DFT results

According to DFT (r2SCAN), face-centered cubic Co has an average atomic basin volume of cobalt from Bader analysis of 10.8 Å³.
According to DFT (r2SCAN), tetragonal TaRh₃Al₂ (P4/mmm) has an average atomic basin volume of tantalum from Bader analysis of 13.9 Å³, an average atomic basin volume of rhodium from Bader analysis of 20.0 Å³ and an average atomic basin volume of aluminum from Bader analysis of 4.9 Å³.
At the DFT (r2SCAN) level, orthorhombic FeRuIr₄ (Cmc2₁) shows an average atomic basin volume of iron from Bader analysis of 9.6 Å³, an average atomic basin volume of ruthenium from Bader analysis of 13.4 Å³ and an average atomic basin volume of iridium from Bader analysis of 15.0 Å³.
According to DFT (r2SCAN), GdCuO3 (R-3c) has an average atomic basin volume of gadolinium from Bader analysis of 14.0 Å³, an average atomic basin volume of copper from Bader analysis of 7.1 Å³ and an average atomic basin volume of oxygen from Bader analysis of 11.0 Å³.